## CaF2 (calcium fluoride) (space group Fm-3m, No. 225), Vac_F defect, charge +1, atom: Ca with 7 F at 2.25 to 2.31 Å, 2.5 Å from the defect
PBEsol ΔSCF on r²SCAN geometries results
remark: such values missed their lab check, which had only other elements
Ca 2p core-level shift relative to the perfect crystal: 0.42 eV